SrPb2Te3 (No. 12), In_Pb defect, 1 out of 10
functional: DFT-PBEsol
substitution energy E_sub: 0.6 eV

Rh2Pd (No. 164), Au_Pd defect, 1 out of 9
functional: DFT (LDA)
remark: doubtful: it includes the strain energy of another functional's geometry
substitution energy E_sub: 0.2 eV

Hf2ZrS3Se3 (No. 146), Zr-site vanadium, 1 out of 4
functional: r²SCAN+rVV10
substitution energy E_sub: 2.8 eV

rock-salt yttrium nitride (No. 225), Ir_Y defect, 1 out of 16
functional: DFT-PBEsol
substitution energy E_sub: 5.5 eV

Hg3ZnS2Se2 (Cmm2), Cu substituting for Zn, 1 in 4
functional: hybrid DFT (HSE06)
remark: doubtful: it includes the strain energy of another functional's geometry
substitution energy E_sub: 1.9 eV

Sr2Zn5Ge3 (No. 35), Li_Zn defect (next to 1 Ge and 4 Zn), 1 out of 15
functional: DFT (LDA)
remark: doubtful: it includes the strain energy of another functional's geometry
substitution energy E_sub: 0.3 eV

anti-ThCr2Si2-type La2BiO2, Be_Bi defect, 1 out of 5
functional: PET-OMat-S (machine-learned potential)
substitution energy E_sub: 2.8 eV

Pb7SSe2Te4 (No. 1), As_Te defect (site 4 of 4), 1 out of 8
functional: hybrid DFT (HSE06)
remark: doubtful: it includes the strain energy of another functional's geometry
substitution energy E_sub: 1.5 eV

Pb4Hf3TiO12 (Pm), Al substituting for Pb (site 3 of 3), 1 in 8
functional: PET-OMat-S (machine-learned potential)
substitution energy E_sub: -0.9 eV

Ba4As2ClI (P2/m), Br substituting for Cl, 1 in 4
functional: hybrid DFT (HSE06)
substitution energy E_sub: 0.2 eV

NbCl3I (C2/m), Te substituting for Cl (2-fold site), 1 in 18
functional: WC
remark: doubtful: it includes the strain energy of another functional's geometry
substitution energy E_sub: 2.3 eV

InAl2BN4 (No. 111), Sc_In defect, 1 out of 8
functional: hybrid DFT (HSE06)
remark: doubtful: it includes the strain energy of another functional's geometry
substitution energy E_sub: -3.2 eV

Zr2Ti2VN5 (No. 166), Hf_Zr defect, 1 out of 8
functional: MACE-MPA-0 (machine-learned potential)
substitution energy E_sub: -0.3 eV

Ga7P3As4 (R3), Cd substituting for Ga (site 3 of 3), 1 in 14
functional: PBEsol+D3(BJ)
substitution energy E_sub: 1.4 eV

In5Al2Sb7 (Cm), Hg substituting for Al (site 1 of 2), 1 in 6
functional: vdW-DF3-opt1
remark: doubtful: it includes the strain energy of another functional's geometry
substitution energy E_sub: 0.8 eV

MnGa (No. 166), Mn-site vanadium (site 1 of 3), 1 out of 13
functional: DFT-PBEsol
remark: doubtful
substitution energy E_sub: -0.5 eV

copper(I) tetracyanoborate (No. 215), Nb_Cu defect, 1 out of 4
functional: BLYP
remark: doubtful: it includes the strain energy of another functional's geometry
substitution energy E_sub: 1.2 eV

Chevrel-phase SrMo6Se8, Cl_Se defect (3-fold site), 1 out of 16
functional: hybrid DFT (HSE06)
substitution energy E_sub: -0.8 eV

MgTa2S4 (No. 44), P_S defect (4-fold site), 1 out of 20
functional: DFT (r2SCAN)
substitution energy E_sub: 1.6 eV

Be2PN3 (Cmc21), As substituting for N (next to 3 Be and 1 P), 1 in 18
functional: r²SCAN+D3(BJ)-ATM
remark: doubtful: the cell isn't fully relaxed
substitution energy E_sub: 6.8 eV

fcc copper, Bi_Cu defect, 1 out of 27
functional: r²SCAN+SOC
remark: doubtful: it includes the strain energy of another functional's geometry
substitution energy E_sub: 2.1 eV

V5Se4 (No. 87), Ag_V defect (12-fold site), 1 out of 15
functional: hybrid DFT (HSE06)
substitution energy E_sub: 3.5 eV

Sr8AuP5 (No. 82), As_P defect (site 2 of 2), 1 out of 10
functional: DFT (r2SCAN)
substitution energy E_sub: -0.2 eV

Nb3TiC2Ge2 (No. 156), Ti-site vanadium, 1 out of 4
functional: r²SCAN+SOC
remark: doubtful: it includes the strain energy of another functional's geometry
substitution energy E_sub: 0.8 eV